Compound  Space group  System  Method  Remark  Largest spin moment on one atom [μB]
Cs2UBr6  Fm-3m, No. 225  (111) surface plane, 6.4 Å thin film  r2SCAN  -  2.087
Rb2NaScBr6  I4/m  neutral H interstitial, 30-atom cell  r2SCAN  doubtful  0.739